Simulation summary

When a Si dangling bond (backed by two C and one N) near the interface of nitrided SiO2 on 4H-SiC(11-20) (0.7 Å into the 4H-SiC from interface 2) is calculated with HSE06 hybrid DFT (remark: one site in one model), the net spin moment, q = -1 is 0.00 μB, the length of the shortest bond formed by the Si atom, with N, charge state -1 is 1.888 angstrom and the intrinsic atomic orbital charge, Si atom, q = -1 is 0.38 e.